DFT results

reaction Ru(acac)3* → Ru(acac)2* + acac* on Ru(0001) precovered with 1.3 acac per nm², 1.59 nm² cell, acac: acetylacetonate; optB88-vdW//rev-vdW-DF2 (remark: the same calculation in rev-vdW-DF2 missed its lab check on clean surfaces' barriers; the barrier may be too high, as the path starts above the reactants' lowest state; any barrier to entering the layer is left out; DFT didn't follow the whole path); energy of the transition state relative to the gas-phase reactant: -1.79 eV
CH₃CHCH₂(ads) → CH₂CHCH₂(ads) + H(ads) on Ir(211) at an O precoverage of 3.7 nm⁻², lateral cell area: 1.09 nm²; optB88-vdW//rev-vdW-DF2 (remark: the same calculation in rev-vdW-DF2 missed its lab check on clean surfaces' barriers; the barrier may be too high, as the path starts above the reactants' lowest state; any barrier to entering the layer is left out); energy of the transition state relative to the gas-phase reactant: -0.71 eV
the reaction MoCl5* → MoCl4* + Cl* on Mo(110) precovered with 5.3 H per nm², 1.12 nm² cell; rev-vdW-DF2 (remark: this method missed its lab check on clean surfaces' barriers; further bonds break past the saddle); energy of the transition state relative to the gas-phase reactant: -6.39 eV
surface step SiI₃OC(CH₃)(CHC(CH₃)(O))* → SiI₂OC(CH₃)(CHC(CH₃)(O))* + I* on the Co/Si-terminated CoSi(100) surface; RPBE//rev-vdW-DF2; energy of the transition state relative to the gas-phase reactant: -0.20 eV
elementary reaction SiH₃Cl* → SiH₂Cl* + H* on the Si-terminated (111) surface of C54-phase TiSi₂ at a preadsorbed Ti coverage of 17.6 nm⁻², lateral cell area: 1.36 nm²; RPBE//rev-vdW-DF2 (remark: the program warned about an electronic state; the path may rise further; only an estimate, as no saddle converged; a reactant or product has no intact minimum; further bonds break past the saddle); energy of the transition state relative to the gas-phase reactant: -0.07 eV
N₂H₄(ads) → NH₂NH(ads) + H(ads) on Rh(111) at a NH precoverage of 4.0 nm⁻², lateral cell area: 1.01 nm²; optB88-vdW//rev-vdW-DF2 (remark: the same calculation in rev-vdW-DF2 missed its lab check on clean surfaces' barriers; any barrier to entering the layer is left out); energy of the transition state relative to the gas-phase reactant: -0.33 eV
bond cleavage in adsorbed SiClF₃ yielding SiF₃* + Cl* on the Mo/Si termination of tetragonal MoSi₂(110); RPBE//rev-vdW-DF2; energy of the transition state relative to the gas-phase reactant: 0.72 eV